Computed values

Calculations on Na3CuSe2 (R-3c, No. 167) with r2SCAN+rVV10 yield a Cu quadrupolar coupling constant CQ (absolute value) of 52.8 MHz, a highest ν_NQR(Cu) of 26.4 MHz, an electric field gradient (EFG) Vzz at selenium nuclei of 9.41 ×10²¹ V/m² and an EFG asymmetry parameter η at the Se site of 0.00.
With r2SCAN meta-GGA, we obtain for Rh5GeB2 (Immm, No. 71) an ε2^inter(3 eV) of 15 and an ε2^inter(5 eV) of 10.
Calculations on Ag2PbPdBr8 (P2/m, No. 10) with r2SCAN+rVV10 yield a ρλ along the worst axis of 243 ×10⁻¹⁶ Ω m².
With r2SCAN+rVV10, we obtain for Tl2CeNdS4 (P2/m, No. 10) (remark: 4f levels left out) a calculated Eg^dir of 0.89 eV.
With HSE06 hybrid DFT, we obtain for KCu2P2S6 (C2/m, No. 12) a highest Cu on-site moment magnitude within atom-centered spheres of 0.22 μB.
Calculations on Ca3Fe2Ga2O10 (Pc, No. 7) with r2SCAN+U yield an opposite-spin valence band edge below the VBM of 0.36 eV and an opposite-spin CBM relative to the overall CBM of 1.05 eV.
Calculations on C14H12N4O4 (P-1, No. 2) with r2SCAN+rVV10 yield a calculated Eg^dir of 1.88 eV.
Calculations on La3Ir2Ge4 (C2/m, No. 12) with r2SCAN meta-GGA yield a minimum Ir–Ge interatomic distance of 2.46 angstrom and a minimum La–Ge interatomic distance of 3.08 angstrom.